ordered PbHf0.5Zr0.5O3 (R3), (02-21)-oriented surface by r2SCAN → specific surface energy 1.15 J/m²
langasite Ba3Fe3NbSi2O14 by r²SCAN+U → volume per atom 14.5 A^3/atom
Ti4Sb3 (I-43d), (321)-oriented surface by r2SCAN → specific surface energy 1.24 J/m²
YCuW2O8 (P2/c), no spin by HSE06 → theoretical electronic band gap 2.45 eV